| crystal | symmetry | theory | electron effective mass [electron masses] | experiment |
|---|---|---|---|---|
| wurtzite SeZn | #186 | r2SCAN+D3(BJ) | 0.13 | SeZn (cubic, F-43m): electron mass = 0.16 m_e |